Simulation summary

baddeleyite (zirconia), Mg(Zr)-H(i), charge 0, spin 1/2, about C1 symmetry, nucleus: Zr with 7 O at 2.08 to 2.19 Å, 2.08 Å from the atom with the most spin | HSE06 (remark: this charge is never the stable one; the isotropic part is numerically unsure by about 3 MHz; the isotropic part lacks core polarization) | principal ⁹¹Zr hyperfine value (smallest in size): 12.4 MHz | principal ⁹¹Zr hyperfine value (middle in size): 13.8 MHz | principal ⁹¹Zr hyperfine value (largest in size): 14.5 MHz